Calculations on a neutral Pt-on-Ga antisite (10-fold site) in BaPt2CuGa4 [R-3m] (32-atom cell) with HSE06 hybrid DFT yield a density of states within about 0.4 eV of the Fermi level of 0.326 states/eV per atom.